Simulation summary

an isolated pair of neutral Sc and Ag atoms, lowest electronic state found, relative to the separate atoms by scalar-relativistic CCSD(T) (remark: not checked against measurements) → interatomic potential energy U(r) at r = 0.3 Å 6736.4 eV, interatomic potential energy U(r) at r = 0.35 Å 4524.8 eV, interatomic potential energy U(r) at r = 0.4 Å 3168.7 eV, interatomic potential energy U(r) at r = 0.45 Å 2290.1 eV, interatomic potential energy U(r) at r = 0.5 Å 1697.9 eV, interatomic potential energy U(r) at r = 0.6 Å 980.1 eV
isolated neutral Sb–Ir diatomic system, lowest-energy electronic solution found, vs. two non-interacting atoms by scalar-relativistic Hartree-Fock (remark: not checked against measurements; lacks spin-orbit coupling, which matters here) → interatomic potential energy U(r) at r = 1.1 Å 206.5 eV, interatomic potential energy U(r) at r = 1.2 Å 134.9 eV, interatomic potential energy U(r) at r = 1.3 Å 88.80 eV, interatomic potential energy U(r) at r = 1.4 Å 58.40 eV, interatomic potential energy U(r) at r = 1.5 Å 37.86 eV, interatomic potential energy U(r) at r = 1.6 Å 24.18 eV
an isolated pair of neutral Zr and Ba atoms, lowest electronic state found, relative to the separate atoms by scalar-relativistic MP2 (remark: not checked against measurements; less sure, as one determinant describes the pair poorly) → interatomic potential energy U(r) at r = 2.4 Å 0.466 eV, interatomic potential energy U(r) at r = 2.6 Å 0.269 eV
isolated neutral As–Pt diatomic system, lowest-energy electronic solution found, vs. two non-interacting atoms by scalar-relativistic Hartree-Fock (remark: not checked against measurements; lacks spin-orbit coupling, which matters here) → interatomic potential energy U(r) at r = 1.8 Å 3.246 eV, interatomic potential energy U(r) at r = 2 Å 0.519 eV
isolated neutral Be–Hf diatomic system, lowest-energy electronic solution found, vs. two non-interacting atoms by scalar-relativistic LDA (remark: not checked against measurements; lacks spin-orbit coupling, which matters here) → interatomic potential energy U(r) at r = 0.7 Å 153.0 eV, interatomic potential energy U(r) at r = 0.8 Å 92.95 eV, interatomic potential energy U(r) at r = 0.9 Å 56.61 eV, interatomic potential energy U(r) at r = 1 Å 34.48 eV, interatomic potential energy U(r) at r = 1.1 Å 21.11 eV, interatomic potential energy U(r) at r = 1.2 Å 13.08 eV
isolated neutral S–Cs diatomic system, lowest-energy electronic solution found, vs. two non-interacting atoms by scalar-relativistic MP2 (remark: not checked against measurements) → interatomic potential energy U(r) at r = 0.9 Å 247.0 eV, interatomic potential energy U(r) at r = 1 Å 170.2 eV, interatomic potential energy U(r) at r = 1.1 Å 117.7 eV, interatomic potential energy U(r) at r = 1.2 Å 80.75 eV, interatomic potential energy U(r) at r = 1.3 Å 54.25 eV, interatomic potential energy U(r) at r = 1.4 Å 36.10 eV
an isolated pair of neutral N and Mg atoms, lowest electronic state found, relative to the separate atoms by scalar-relativistic Hartree-Fock (remark: not checked against measurements) → interatomic potential energy U(r) at r = 0.7 Å 84.22 eV, interatomic potential energy U(r) at r = 0.8 Å 54.80 eV, interatomic potential energy U(r) at r = 0.9 Å 37.46 eV, interatomic potential energy U(r) at r = 1 Å 26.22 eV, interatomic potential energy U(r) at r = 1.1 Å 18.43 eV, interatomic potential energy U(r) at r = 1.2 Å 13.01 eV
isolated neutral Nb–Ag diatomic system, lowest-energy electronic solution found, vs. two non-interacting atoms by scalar-relativistic r2SCAN (remark: not checked against measurements) → interatomic potential energy U(r) at r = 1.3 Å 53.02 eV, interatomic potential energy U(r) at r = 1.4 Å 34.43 eV, interatomic potential energy U(r) at r = 1.5 Å 22.28 eV, interatomic potential energy U(r) at r = 1.6 Å 14.27 eV, interatomic potential energy U(r) at r = 1.8 Å 5.426 eV, interatomic potential energy U(r) at r = 2 Å 1.404 eV